Simulation summary

- uranium oxysulfide in P4/nmm, #129, (1 0 0)-oriented surface, 5.6 Å film: r²SCAN (remark: doubtful: the cell isn't fully relaxed) electron affinity (EA) 4.19 eV
- Nb₂Ni₃Al in P6₃/mmc, #194: r²SCAN single-crystal elastic constant C33 365.2 GPa, single-crystal elastic constant C44 79.54 GPa, ν_VRH 0.290, aggregate compressional wave velocity VP 6.449 km s⁻¹, transverse elastic wave velocity in the polycrystal 3.506 km s⁻¹, Debye characteristic temperature from elastic data 491.6 K
- chalcopyrite silver gallium selenide in I4̄2d, #122, Zn substituting for Ga (Zn_Ga), 1 in 10: mBEEF computed widest DOS gap near the Fermi level EF 0.926 eV, computed E_LUMO − E_HOMO 0.000 eV [measured: undoped AgGaSe2 (chalcopyrite, I-42d): band gap = 1.8 eV (298 K)]
- Ni₆SbTe₂ in I4mm, #107, (1 0 0)-oriented surface, 7.5 Å film: BEEF-vdW WF 4.74 eV